Simulation summary

| Crystal | Symmetry | Functional | Result |
|---|---|---|---|
| AcNiLiF₆ | P312 | r²SCAN+U | EFG tensor eigenvalue Vzz for Li -0.035 ×10²¹ V/m²; electric field gradient asymmetry η at the lithium nucleus 0.00; Li quadrupolar coupling constant CQ (absolute value) 0.034 MHz; maximum lithium nuclear quadrupole resonance (NQR) frequency 0.017 MHz; EFG tensor eigenvalue Vzz for Ni 0.22 ×10²¹ V/m²; electric field gradient asymmetry η at the nickel nucleus 0.00 |
| AuYBaTe₃ | Pnma | r²SCAN+rVV10 shifted to the HSE06 gap | theoretical absorption edge offset above Eg 0.64 eV; direct absorption onset at α = 10 μm⁻¹ 2.63 eV; absorption coefficient at 589 nm from direct transitions 4.1 per μm; maximum theoretical PV efficiency for a 0.5-micrometer-thick absorber (direct absorption only) 19.3 % |